First-principles data

crystal  system  theory  remark  infrared intensity (per cell, field normal to the surface) [km/mol]
α-cristobalite SiO2(101) with 4.9 single silanols per nm²  band of the umbrella of CH3 bonded to C (2 modes per cell) at the reacting site after the step O-H* + Hf(MeCp)2Me(OMe) → O-Hf(MeCp)2Me* + MeOH, 1.6 nm² cell  PBEsol  not checked against measurements; the product may have lower forms  0.9